Simulation summary

[SevenNet-0 (machine-learned potential)] barium palladium silicide BaPdSi₃ (space group No. 107): atomic volume = 20 Å³/atom
[rVV10] bismuth aluminum selenide BiAlSe₃ (space group No. 160): calculated electronic band gap = 0.6 eV
[vdW-DF-cx] HfPdAgAl intermetallic (space group No. 216): atomic volume = 17 Å³/atom
[PET-MAD-S 1.6 (machine-learned potential)] indium aluminum antimonide In₂Al₃Sb₅ (space group No. 44): bulk modulus B0 = 47 GPa
[TASK] AlB₂N₃ (space group No. 156), +1% biaxial strain in the (11-20) plane: calculated Eg^dir = 5.408 eV
[HSE06] InGa2Al3Sb6 (space group P3m1), at 1 GPa (remark: without LO-TO splitting): ω_max(Γ) = 339 1/cm
[LDA] HfPt₃S₃Se₅ (space group No. 6): calculated electronic band gap = 0.2 eV
[GGA-PBEsol] NbCu intermetallic (space group No. 59): wavenumber of the lowest-lying optical phonon at the Brillouin zone centre (negative if imaginary) = 123.0 1/cm, electron-phonon coupling constant λ = 0.603, average distance an electron travels between collisions at room temperature = 4.543 nm
[MACE-MPA-0 (machine-learned potential)] hafnium copper sulfide HfCu₃S₄ (space group No. 215): speed of sound (longitudinal, polycrystalline) = 3.477 km s⁻¹, aggregate shear-wave velocity VS = 2.069 km s⁻¹, Debye temperature (elastic) = 247.4 K
[r²SCAN] zirconium sulfide ZrS (space group No. 129), -1.6% biaxial strain in the (110) plane: a = 3.581 angstrom, cell length c = 5.466 angstrom, crystal density = 5.843 g cm⁻³, average nearest-neighbor distance = 2.579 angstrom, shortest Zr–neighbor distance in the first coordination shell = 2.579 angstrom, longest Zr–X distance (X = first-shell neighbor) = 2.800 angstrom [measured: unstrained ZrS (tetragonal, P4/nmm): a = 3.55, c = 6.31 Å]
[N12] lithium calcium iridium hydride LiCaIrH₆ (space group No. 216): atomic volume = 9 Å³/atom
[GGA-PBEsol] Sb₄Te₄Se₃S (space group No. 1): G_Hill = 11.36 GPa, Hill-averaged Young's modulus = 28.96 GPa, maximum zone-centre phonon frequency ω_max of the modelled cell = 297.4 1/cm, mixing enthalpy with respect to C2/m SbTeSe and C2/m SbTeS = 1.989 meV/atom, Poisson's ratio νH in the Hill approximation = 0.275, speed of sound (longitudinal, polycrystalline) = 2.456 km s⁻¹